Computed values

HSE06 hybrid DFT run on SrMg4Ga2 [Cmmm], (100) surface, 4.5 Å film (remark: doubtful: it includes the strain energy of another functional's geometry) finished: γ_surf = 0.81 J m-2
DFT (PBEsol) run on Rb2GeBr2I2 [I4/mmm], (001) surface, 9.1 Å film finished: γ_surf = 0.07 J m-2
MEAM (force field) run on δ-Cr (111) surface, 4.2 Å film finished: γ_surf = 2.16 J m-2; vs experiment: Cr (bcc, Im-3m): mean surface energy = 2.2 J/m²
HSE06 hybrid DFT run on LaCo2Ga5 [Immm], (100) surface, 7.9 Å film (remark: doubtful: it includes the strain energy of another functional's geometry) finished: γ_surf = 1.41 J m-2
DFT (PBEsol) run on Ag2In [Pnma], (100) surface, 11.9 Å film finished: γ_surf = 0.92 J m-2
DFT-LDA run on KAsF6 [C2/m], (001) surface, 12.6 Å film (remark: doubtful: it includes the strain energy of another functional's geometry) finished: γ_surf = 0.11 J m-2
r2SCAN meta-GGA run on L12 Pt3Ag [Pm-3m], (311) surface, 3.6 Å film finished: γ_surf = 1.73 J m-2
OFR2 run on Y2InSn2 [P4/mbm], (100) surface, 15.4 Å film (remark: doubtful: it includes the strain energy of another functional's geometry) finished: γ_surf = 0.84 J m-2
r2SCAN+SOC run on Ga3AlN2P2 [R3m], (11-20) surface, 8.8 Å film (remark: doubtful: it includes the strain energy of another functional's geometry) finished: γ_surf = 0.54 J m-2
DFT (PBEsol) run on GdRuO4 [P21/c], (001) surface, 10.8 Å film (remark: not the ground state; doubtful) finished: γ_surf = 1.01 J m-2
r2SCAN meta-GGA run on tetragonal ScHf₄Zn₅ (110) surface [P4/mmm, #123], 9.2 Å film finished: γ_surf = 1.82 J m-2
MACE-MPA-0 (machine-learned potential) run on tetragonal YZrGe (001) surface [I4/mmm, #139], 7.9 Å film finished: γ_surf = 0.89 J m-2
HSE06 hybrid DFT run on hexagonal Ba₃RhC₃N₃ (0001) surface [P6₃/m, #176], 11.5 Å film (remark: doubtful: it includes the strain energy of another functional's geometry) finished: γ_surf = 0.53 J m-2
rigid-ion Morse (force field) run on orthorhombic NdScO₃ (100) surface [Pnma, #62], 5.7 Å film finished: γ_surf = 1.42 J m-2
LAK run on orthorhombic ordered HgSe₀.₅Te₀.₅ (100) surface [Pmn2₁, #31], 13.4 Å film (remark: doubtful: it includes the strain energy of another functional's geometry) finished: γ_surf = 0.15 J m-2
HSE06 hybrid DFT run on trigonal In₃AlN₃P (11-20) surface [P3m1, #156], 5.3 Å film (remark: doubtful: it includes the strain energy of another functional's geometry) finished: γ_surf = 0.79 J m-2
AM05 run on trigonal MgLaAu₂Zn₂ (11-20) surface [P-3m1, #164], 8.9 Å film (remark: doubtful: it includes the strain energy of another functional's geometry) finished: γ_surf = 1.29 J m-2
vdW-DF2 run on CoAg2Al2 [I4mm], (110) surface, 14.6 Å film (remark: doubtful: it includes the strain energy of another functional's geometry) finished: γ_surf = 0.69 J m-2
HSE06 hybrid DFT run on AlSnS2 [R-3m], (11-20) surface, 3.5 Å film (remark: doubtful: it includes the strain energy of another functional's geometry) finished: γ_surf = 0.22 J m-2
HISS run on monoclinic Ca₃Ga₄Si₂ (001) surface [C2/m, #12], 16.5 Å film (remark: doubtful: it includes the strain energy of another functional's geometry) finished: γ_surf = 0.78 J m-2
r2SCAN meta-GGA run on tetragonal HfNiSi₂ (100) surface [P4/nmm, #129], 11.0 Å film finished: γ_surf = 2.03 J m-2
HSE06 hybrid DFT run on trigonal In₂Au₂Sn (10-11) surface [P-3m1, #164], 10.1 Å film (remark: doubtful: it includes the strain energy of another functional's geometry) finished: γ_surf = 0.55 J m-2
mBEEF run on MoPtNi2 [I4/mmm], (100) surface, 3.7 Å film (remark: doubtful: it includes the strain energy of another functional's geometry) finished: γ_surf = 2.56 J m-2
HSE06 hybrid DFT run on hexagonal Mg₂Cu₃P (10-10) surface [P6₃/mmc, #194], 8.6 Å film (remark: doubtful: it includes the strain energy of another functional's geometry) finished: γ_surf = 1.02 J m-2
HSE06 hybrid DFT run on Pt5Cu [C2/m], (100) surface, 17.4 Å film (remark: doubtful: it includes the strain energy of another functional's geometry) finished: γ_surf = 1.94 J m-2
DFT-LDA run on hexagonal Ti₄CuGaN₂ (11-20) surface [P-6m2, #187], 4.4 Å film (remark: doubtful: it includes the strain energy of another functional's geometry) finished: γ_surf = 2.45 J m-2
r2SCAN meta-GGA run on PdAuAl4 [P4/mmm], (101) surface, 6.9 Å film finished: γ_surf = 1.26 J m-2
BEEF-vdW run on trigonal Ag₈Cu (0001) surface [P-31m, #162], 20.8 Å film (remark: doubtful: it includes the strain energy of another functional's geometry) finished: γ_surf = 0.76 J m-2
HSE06 hybrid DFT run on tetragonal BaAg₂Zn₂ (100) surface [I4/mmm, #139], 4.7 Å film (remark: doubtful: it includes the strain energy of another functional's geometry) finished: γ_surf = 0.62 J m-2
PET-OMAD-S (machine-learned potential) run on orthorhombic HfTa₂C₂ (010) surface [Immm, #71], 8.6 Å film finished: γ_surf = 2.38 J m-2
DFT-LDA run on tetragonal W₈Ru (110) surface [I4/mmm, #139], 13.3 Å film (remark: doubtful: it includes the strain energy of another functional's geometry) finished: γ_surf = 3.68 J m-2
HSE06 hybrid DFT run on tetragonal Mg₆AuZn (100) surface [I4/mmm, #139], 6.8 Å film (remark: doubtful: it includes the strain energy of another functional's geometry) finished: γ_surf = 0.77 J m-2